First-principles data

LaBiO3 (100) (Pnma), slab thickness = 6.5 Å / HSE06 / ionisation energy 6.00 eV